Sc₂Ge(001) surface (space group P4/nmm, #129), 22.3 Å film by HSE03 => electron work function 3.08 eV